First-principles data

r2SCAN-D4//ωB97X-D3(BJ) predicts that the formation of CH3⁻ and neutral CH3 by electron attachment to gas-phase C2H6 (parent molecule: ethane) (remark: not checked against measurements) has a thermochemical threshold at 0 K of 3.58 eV.
PBE0-D3(BJ)//ωB97X-D3(BJ) gives the gas-phase ion-pair formation e⁻ + Zn(CH2SiMe3)Cl → ZnCl⁻ + CH2SiMe3⁺ (rearranged) + e⁻ (remark: not checked against measurements) a thermochemical threshold at 0 K of 7.47 eV.
r2SCAN-D4//ωB97X-D3(BJ) predicts that electron ionization of gaseous IrO(OH) with neutral loss of IrO to leave OH⁺ and 2 free electrons (remark: not checked against measurements; a ground state's spin is unsure) has a thermochemical threshold at 0 K of 17.64 eV.
B2GP-PLYP-D3(BJ)//ωB97X-D3(BJ) gives the gas-phase dissociative electron attachment e⁻ + ZnEt(SH) → Zn(SH) + C2H5⁻ (remark: not checked against measurements) a thermochemical threshold at 0 K of 3.16 eV.
CCSD(T)//ωB97X-D3(BJ) gives the gas-phase dissociative ionization e⁻ + ZnEt(nPr) → Zn(nPr) + C2H5⁺ + 2 e⁻ (remark: not checked against measurements) a thermochemical threshold at 0 K of 11.01 eV.
CCSD(T)//ωB97X-D3(BJ) gives the Se(SH) + H⁻ channel of DEA to gaseous SeH(SH) (remark: not checked against measurements) a thermochemical threshold at 0 K of 2.14 eV.
PBE0-D3(BJ)//ωB97X-D3(BJ) predicts that H atom elimination upon electron attachment to isolated BH3(OH2) yielding BH2(OH2)⁻ as fragments held weakly together (remark: not checked against measurements) has a thermochemical threshold at 0 K of 0.90 eV.
PBE0-D3(BJ)//ωB97X-D3(BJ) gives the gas-phase electron-impact dissociative ionization e + RuClBr2 → RuBr2⁺ + Cl + 2e (remark: not checked against measurements; a ground state's spin is unsure) a thermochemical threshold at 0 K of 11.80 eV.
PBE0-D3(BJ)//ωB97X-D3(BJ) predicts that the electron-attachment-induced fragmentation of vapor-phase ZrF2(OH) into ZrF(OH)⁻ and neutral F (remark: not checked against measurements) has a thermochemical threshold at 0 K of 6.12 eV.
CCSD(T)//ωB97X-D3(BJ) predicts that the gas-phase dissociative electron attachment e⁻ + HfCpH2 → HfH2⁻ + Cp (remark: not checked against measurements) has a thermochemical threshold at 0 K of 4.12 eV.
ωB97M-V//ωB97X-D3(BJ) predicts that the process TaS(g) + e⁻ → Ta(g) + S⁺(g) + 2e⁻ (remark: not checked against measurements; includes a large, rough spin-orbit shift; a ground state's spin is unsure; an atom's spin-orbit lowering may be too small) has a thermochemical threshold at 0 K of 15.61 eV.
PBE0-D3(BJ)//ωB97X-D3(BJ) predicts that the gas-phase dissociative electron attachment e⁻ + SnH3(NEt2) → SnH2(NEt2)⁻ + H (remark: not checked against measurements) has a thermochemical threshold at 0 K of 1.07 eV.
PBE0-D3(BJ)//ωB97X-D3(BJ) predicts that the electron-induced dipolar dissociation of gaseous FeH2(CO)2 into H⁻ and FeH(CO)2⁺ (remark: not checked against measurements; a ground state's spin is unsure; a structure keeps a stray imaginary mode) has a thermochemical threshold at 0 K of 9.33 eV.
ωB97M-V//ωB97X-D3(BJ) gives the gas-phase dissociative ionization e⁻ + CH2F → CHF + H⁺ + 2 e⁻ (remark: not checked against measurements) a thermochemical threshold at 0 K of 17.43 eV.
B2GP-PLYP-D3(BJ)//ωB97X-D3(BJ) gives the gas-phase ion-pair formation e⁻ + SnMe3(NSi2H6) → SnMe3⁺ + NSi2H6⁻ + e⁻ (remark: not checked against measurements) a thermochemical threshold at 0 K of 7.24 eV.
ωB97M-V//ωB97X-D3(BJ) gives the gas-phase dissociative electron attachment e⁻ + MeOH → OCH3⁻ + H (parent molecule: methanol) (remark: not checked against measurements) a thermochemical threshold at 0 K of 2.88 eV.